formula	system	method	remark	result
amorphous In-Zn-O with In:Zn = 1:1	O atom (bonded to 2 In and 2 Zn; 2.77 Å from the defect) at an O vacancy with one H 2.2 Å away (charge -1; as H on metal; the missing O was bonded to 2 In and 1 Zn; the metals nearest to the vacant site are In at 1.6 Å, In at 1.8 Å, Zn at 2.3 Å, In at 3.2 Å and In at 3.3 Å)	HSE06 on r²SCAN geometries	such values missed their lab check; a learned potential made the glass; the structure isn't a minimum in HSE06; it may ionize in a larger cell; metals trap two of the electrons, and in HSE06 such forms are almost never as stable as charge +1	quadrupole coupling C_Q of ¹⁷O 2.88 MHz
amorphous Ga-Zn-O with Ga:Zn = 1:5	O atom (bonded to 1 Ga and 2 Zn; 2.93 Å from the defect) at an O vacancy (charge 0; the missing O was bonded to 1 Ga and 3 Zn; nearest metals Ga at 1.4 Å, Zn at 1.7 Å, Zn at 2.0 Å, Zn at 2.3 Å and Zn at 3.4 Å)	DFT (r2SCAN)	such values missed their lab check; a learned potential made the glass	quadrupole coupling C_Q of ¹⁷O 3.64 MHz; field-gradient asymmetry η 0.02